Computed values

With r²SCAN+rVV10, we obtain for the reaction Hf(NEtMe)4 → Hf(NEtMe)3* + NEtMe* (Hf(NEtMe)4 = tetrakis(ethylmethylamido)hafnium) at a full inhibitor layer of aniline (bound by aniline → C6H6N* + ½ H2; 1.9 per nm²) on bare Ru(0001) (1.57 nm² cell) a Bader net atomic charge of the reacting Ru at the saddle point of 0.17 e, a Bader net atomic charge of the reacting Hf at the saddle point of 2.38 e and a Bader net atomic charge of the reacting N at the saddle point of -1.11 e.